DFT results

formula  symmetry  system  method  incompressibility [GPa]
orthorhombic ZrSSe  #31  -  rVV10  35
cubic Ba2CoSeO6  #225  -  PET-OMat-S (machine-learned potential)  126
Ni6AgCu  C2/m  -  EAM (force field)  129
cubic Cd2Pd6B  #225  -  PBEsol  171
tetragonal Mo2Ag2CuAl3  #99  -  EAM (force field)  96
trigonal Zr3TiSb2As2  #164  P3m1 atomic arrangement with 5% mixed pairs  PET-MAD-S 1.6 (machine-learned potential)  104
cubic TaNb3C4  #221  -  r2SCAN  319
BiOF  R-3m  on the lattice of HoOF  PBEsol  237